{"formula": "monoclinic ScCuSe2", "sg": "C2/m, #12", "xc": "r2SCAN", "occupation n_3d per Cu atom": 9.7, "mean energy of the filled copper 3d states measured from the valence band edge [eV]": -2.34, "occupation n_3d per Sc atom": 1.7, "occupation n_4p per Se atom": 4.8, "mean energy of the filled selenium 4p states measured from the valence band edge [eV]": -3.47}
{"formula": "tetragonal Ir3RuLa2As4", "sg": "P-4m2, #115", "xc": "r2SCAN", "worst-axis ρ0λ [×10⁻¹⁶ Ω m²]": 48.3}
{"formula": "rhombohedral HfMgO3", "sg": "R-3, #148", "xc": "r²SCAN shifted to the HSE06 gap", "long-wavelength refractive index": 1.90, "clamped-ion dielectric permittivity ε(∞)": 3.59, "refractive index at 589 nm": 1.92, "optical anisotropy Δn in the long-wavelength limit": 0.081, "birefringence (λ = 589 nm)": 0.086, "Abbe number Vd": 52}
{"formula": "hexagonal Ir3Ni2Y", "sg": "P6/mmm, #191", "xc": "r2SCAN", "calculated band-gap energy (incl. SOC) [eV]": 0.00}